r²SCAN gives Sn4AuRh3Sr2 (space group P-4m2) a colour CIELAB (L*) of 79, a colour CIELAB (a*) of 1, a colour CIELAB (b*) of 8 and a colour CIELAB (C*) of 8. r²SCAN gives La4AgSiN (space group Cmcm) a colour CIELAB (L*) of 73, a colour CIELAB (a*) of 2, a colour CIELAB (b*) of 2 and a colour CIELAB (C*) of 2. r²SCAN predicts that GaCuMgLa (space group F-43m) has a colour CIELAB (L*) of 81, a colour CIELAB (a*) of 2, a colour CIELAB (b*) of 6 and a colour CIELAB (C*) of 7. r²SCAN predicts that SrAg5Se4 (space group Immm) has a colour CIELAB (L*) of 53, a colour CIELAB (a*) of -4, a colour CIELAB (b*) of -3 and a colour CIELAB (C*) of 5. r²SCAN gives Zn2Pd3Hf2 (space group C2/m) a colour CIELAB (L*) of 75, a colour CIELAB (a*) of 3, a colour CIELAB (b*) of 11 and a colour CIELAB (C*) of 11. r²SCAN gives RhRuTaSc (space group F-43m) a colour CIELAB (L*) of 72, a colour CIELAB (a*) of 2, a colour CIELAB (b*) of 1 and a colour CIELAB (C*) of 2. r²SCAN gives Nd12Re5C15 (space group P-62m) a colour CIELAB (L*) of 71, a colour CIELAB (a*) of 0.00, a colour CIELAB (b*) of 0.00 and a colour CIELAB (C*) of 0.00. r²SCAN gives In7Pt2Ca (space group I4/mmm) a colour CIELAB (L*) of 85, a colour CIELAB (a*) of 0.00, a colour CIELAB (b*) of -2 and a colour CIELAB (C*) of 2.